First-principles data

Compound; Symmetry; System; Functional; Remark; Result
Ta6Ni7; R-3m; -; DFT-HSE06; doubtful: it includes the strain energy of another functional's geometry; enthalpy of formation -0.2 eV atom⁻¹
CrHfCN; P4/mmm; W_Hf, 1 in 8; DFT-r2SCAN; -; substitutional energy 2.1 eV
NH4At; P-43m; (110) surface, 6.2 Å film; DFT-HSE06; -; calculated direct gap Eg,dir 3.336 eV
Co4Pt3Ni (010) surface; Immm; 7.5 Å film; HISS; doubtful: the cells may be in different spin or electronic states, so their differences needn't come from the stated change; workfunction 4.7 eV